First-principles data

## monoclinic HfO2 in P21/c, Re on Hf's site, net spin 3 μB at charge -2 and 2 μB at charge -3, in a metastable form at charge -3
HISS results
remark: one charge is never the lowest (negative U); the spin is unsure; such values missed their lab check
vertical photoionization energy for electron emission from charge state -3: 1.18 eV

## α-GaN, point defect F_N, net magnetization 1 μB (q = +1), 0 μB (q = 0)
HISS results
remark: one charge is never the lowest (negative U); such values missed their lab check
vertical photoionization energy for electron emission from charge state 0: 2.49 eV
vertical photoluminescence energy for hole capture at charge 0: 1.57 eV